| Crystal | Space group | System | Functional | Remark | Result |
|---|---|---|---|---|---|
| underdense amorphous InGaZnO$_4$ of density 5.24 g/cm³ | - | O atom (bonded to 1 Ga and 3 Zn; 3.39 Å from the defect) at an O vacancy holding one H (charge +1; as H on metal; the missing O was bonded to 2 In and 2 Zn; nearest metals In at 2.2 Å, Zn at 2.3 Å, Zn at 3.2 Å, In at 3.3 Å and Ga at 3.5 Å) | DFT (r2SCAN) | not checked against measurements; a learned potential made the glass; includes a lasting rearrangement of the glass; without the cell's charged background, about 0.2 eV higher per unit of positive charge; with the core hole its sign may differ | O 1s binding energy shift in the initial-state approximation, relative to the O mean in the pristine film 0.04 eV; ΔE$_B$(O 1s, initial state) with respect to the same site in the defect-free cell 0.03 eV |
| reaction Ru(acac)(CO)2* → Ru(acac)(CO)* + CO* on Ru(10-15) | - | acac: acetylacetonate | harmonic transition-state theory on optB88-vdW//rev-vdW-DF2 | the same calculation in rev-vdW-DF2 missed its lab check on barriers; the barrier may be too low, as DFT didn't follow the whole path | log10 k$_{fwd}$ (s⁻¹) at 200 °C 8.1; log10 k$_{fwd}$ (s⁻¹) at 300 °C 8.6; log10 k$_{fwd}$ (s⁻¹) at 400 °C 9.0; log₁₀(k_−1/s⁻¹), reverse step, per site with θ = 1 for each reacting adsorbate, T = 300 °C 5.4 |
| Cu-doped Σ7 (321)[-111] symmetric tilt grain boundary in fcc Ir | - | on the most open Ir site of the GB, 1 solute/0.83 nm² | DFT (r2SCAN) | this method missed its lab check | solute binding energy relative to a substitutional site in bulk Ir, negative if bound -0.12 eV |
| wurtzite CdSe | P63mc | Zr on Cd's site | r²SCAN+rVV10 | - | Zr–Se nearest-neighbour bond length for charge +1 2.61 Å; off-centre displacement of the Zr atom at charge +1 0.06 Å |
| a-Ga-Zn-O (cation ratio Ga:Zn = 1:2) | - | Zn atom (neighbours O at 2.05, 2.06, 2.09 and 2.12 Å; H at 1.64 Å; nearest metal Ga at 2.81 Å; 1.64 Å from the defect) at interstitial H (charge -1; as H on metal; nearest metals Zn at 1.6 Å, Zn at 1.8 Å, Ga at 2.8 Å, Ga at 2.9 Å and Ga at 3.1 Å) | r²SCAN ΔSCF | not checked against measurements; a learned potential made the glass; usually not the lowest form at this charge; without the cell's charged background, about 0.2 eV higher per unit of positive charge | E$_B$(Zn 2p) − ⟨E$_B$(Zn 2p, defect-free film)⟩ -0.28 eV |
| vitreous ZrO$_2$ | - | reaction Zr-O + H2 → Zr-H + H-O of one molecule with one Zr-O bond, single 2.07 Å bond picked for low TS energy, attacked Zr 6-fold coordinated by O, leaving O 3-fold coordinated by Zr with its other bonds at 126° and 129° to this one | r²SCAN on r²SCAN+rVV10 geometries | not checked against measurements; a learned potential made the glass; other bonds change too; the search is unsure in glasses with a metal | pre-reaction complex (PRC) formation energy from the free gas molecule and the empty glass host 0.61 eV |
| PPd$_5$Tl | P4/mmm | relaxed using the r2SCAN functional | PBEsol + Boltzmann transport with a constant mean free path | the same calculation in r2SCAN missed its lab check; the mean Hall coefficient's sign depends on the scattering that is assumed | 295 K ordinary Hall coeff. (low field, B along a, − for electrons, + for holes) -3.42 ×10⁻¹⁰ m³/C; low-field ordinary Hall coefficient R$_H$ at 295 K for B ∥ c 6.35 ×10⁻¹⁰ m³/C; ordinary ⟨R$_H$⟩ (295 K, B → 0, orientation average) -0.162 ×10⁻¹⁰ m³/C |
| CH$_3$CHCH$_2$(ads) → CH$_2$CHCH$_2$(ads) + H(ads) on the Cu(111) surface | - | - | harmonic transition-state theory on optB88-vdW//rev-vdW-DF2 | the same calculation in rev-vdW-DF2 missed its lab check on barriers | log10 k$_{fwd}$ (s⁻¹) at 200 °C 2.0; log10 k$_{fwd}$ (s⁻¹) at 300 °C 3.8; log10 k$_{fwd}$ (s⁻¹) at 400 °C 5.1; log₁₀(k_−1/s⁻¹), reverse step, per site with θ = 1 for each reacting adsorbate, T = 300 °C 6.9; log10 of the fraction of gas-phase collisions with the surface that lead to reaction at 300 °C -8.7 |